Calculations on C4H4GaI3N2 in P-1 (at 6 GPa) with rVV10 (remark: without LO-TO splitting) yield a highest zone-center phonon frequency of 3146 cm-1.

Calculations on tetragonal Ni<sub>5</sub>PbGe in P4/mmm with HSEsol (remark: without LO-TO splitting) yield a highest zone-center phonon frequency of 311 cm-1.

With GGA-PBEsol, we obtain for InAl2 in P-3m1 (-3% biaxial strain in the (0001) plane) (remark: without LO-TO splitting) a highest zone-center phonon frequency of 253 cm-1.

Calculations on tetragonal Ti<sub>8</sub>N in P4<sub>2</sub>/mnm with r2SCAN meta-GGA (remark: without LO-TO splitting) yield a highest zone-center phonon frequency of 595 cm-1.

With PET-OMAD-S (machine-learned potential), we obtain for hexagonal Cu<sub>6</sub>Pd<sub>2</sub>BiSb in P-6m2 (remark: without LO-TO splitting) a highest zone-center phonon frequency of 244 cm-1.

Calculations on monoclinic LuLiSSe in C2/m with PET-OMat-S+D3(BJ) (machine-learned potential) (remark: without LO-TO splitting) yield a highest zone-center phonon frequency of 410 cm-1.

Calculations on cubic Ba<sub>2</sub>FePtO<sub>6</sub> in Fm-3m with SevenNet-0 (machine-learned potential) (remark: without LO-TO splitting) yield a highest zone-center phonon frequency of 620 cm-1.

With SevenNet-l3i5 (machine-learned potential), we obtain for ZnGeH6 in R-3 (remark: without LO-TO splitting) a highest zone-center phonon frequency of 1561 cm-1.

Calculations on orthorhombic Au<sub>4</sub>In in Imma with GGA-PBEsol (remark: without LO-TO splitting) yield a highest zone-center phonon frequency of 157 cm-1.

With PET-MAD-S 1.6+D3(BJ) (machine-learned potential), we obtain for trigonal Hf<sub>3</sub>S<sub>5</sub>Te in P31m (remark: without LO-TO splitting) a highest zone-center phonon frequency of 317 cm-1.

With HSE06 hybrid DFT, we obtain for Pd2Ga3 in P63/mmc (remark: without LO-TO splitting) a highest zone-center phonon frequency of 196 cm-1.

With SevenNet-0 (machine-learned potential), we obtain for orthorhombic Ti<sub>2</sub>TaRu in Ama2 (remark: without LO-TO splitting) a highest zone-center phonon frequency of 171 cm-1.

With GGA-PBEsol, we obtain for monoclinic Ti<sub>4</sub>Ge<sub>2</sub>SnPb in P2/m (remark: without LO-TO splitting) a highest zone-center phonon frequency of 323 cm-1.

With GGA-PBEsol, we obtain for tetragonal Hf<sub>2</sub>ZrTiO<sub>8</sub> in P-42m (-0.5% biaxial strain in the (001) plane) (remark: without LO-TO splitting) a highest zone-center phonon frequency of 734 cm-1.

With GGA-PBEsol, we obtain for Mn2Ir4InAl in P4/mmm (remark: without LO-TO splitting) a highest zone-center phonon frequency of 339 cm-1.

Calculations on monoclinic NiMo<sub>2</sub>Si<sub>2</sub> in C2/m with PET-OMat-S (machine-learned potential) (remark: without LO-TO splitting) yield a highest zone-center phonon frequency of 507 cm-1.

With PET-MAD-S 1.6 (machine-learned potential), we obtain for TaRh in R-3m (remark: without LO-TO splitting) a highest zone-center phonon frequency of 187 cm-1.

Calculations on tetragonal FeNb<sub>2</sub>O<sub>6</sub> in P4<sub>2</sub>/mnm with CHGNet 0.3.0 (machine-learned potential) (remark: without LO-TO splitting) yield a highest zone-center phonon frequency of 767 cm-1.

With SevenNet-0+D3(BJ) (machine-learned potential), we obtain for monoclinic As<sub>2</sub>STe<sub>2</sub> in P2/m (remark: without LO-TO splitting) a highest zone-center phonon frequency of 234 cm-1.

Calculations on cubic NbCu<sub>2</sub>Al in Fm-3m with SOGGA (remark: without LO-TO splitting) yield a highest zone-center phonon frequency of 280 cm-1.

Calculations on monoclinic Hf<sub>2</sub>Ru<sub>3</sub>Ni<sub>4</sub> in C2/m with PET-OMat-S (machine-learned potential) (remark: without LO-TO splitting) yield a highest zone-center phonon frequency of 365 cm-1.

Calculations on rhombohedral Pb<sub>2</sub>SBr<sub>2</sub> in R-3m with rev-vdW-DF2 (remark: without LO-TO splitting) yield a highest zone-center phonon frequency of 211 cm-1.

Calculations on Co5Cu3 in R-3m with SevenNet-0 (machine-learned potential) (remark: without LO-TO splitting) yield a highest zone-center phonon frequency of 264 cm-1.

Calculations on C28H30O2S2 in P-1 (at 1 GPa) with r2SCAN+D3(BJ) (remark: without LO-TO splitting) yield a highest zone-center phonon frequency of 3206 cm-1.

With MACE-MPA-0 (machine-learned potential), we obtain for hexagonal TiIrGe in P-6m2 (remark: without LO-TO splitting) a highest zone-center phonon frequency of 258 cm-1.

With MACE-MPA-0 (machine-learned potential), we obtain for orthorhombic CaZnO<sub>2</sub> in Pmmn (remark: without LO-TO splitting) a highest zone-center phonon frequency of 476 cm-1.

With GFN1-xTB (tight binding), we obtain for B4NP2As in Pmm2 (remark: without LO-TO splitting) a highest zone-center phonon frequency of 876 cm-1.

With GGA-PBEsol, we obtain for tetragonal Y<sub>8</sub>Fe<sub>2</sub>InGa<sub>5</sub> in I4/mmm (remark: without LO-TO splitting) a highest zone-center phonon frequency of 210 cm-1.

With GFN1-xTB (tight binding), we obtain for Mo2SSe3 in P3m1 (+1.5% biaxial strain in the (0001) plane) (remark: doubtful: it relaxed to a cell whose proportions differ from the given one's by over 8%; without LO-TO splitting) a highest zone-center phonon frequency of 353 cm-1.

Calculations on monoclinic CaMg<sub>5</sub>GaSn in C2/c with GGA-PBEsol (remark: without LO-TO splitting) yield a highest zone-center phonon frequency of 291 cm-1.

With PET-OMAD-S (machine-learned potential), we obtain for orthorhombic Cd<sub>3</sub>Pb<sub>2</sub>Se<sub>5</sub> in Imm2 (remark: without LO-TO splitting) a highest zone-center phonon frequency of 190 cm-1.

With PET-OMat-S (machine-learned potential), we obtain for tetragonal HfZrSn<sub>2</sub>O<sub>8</sub> in P422 (remark: without LO-TO splitting) a highest zone-center phonon frequency of 703 cm-1.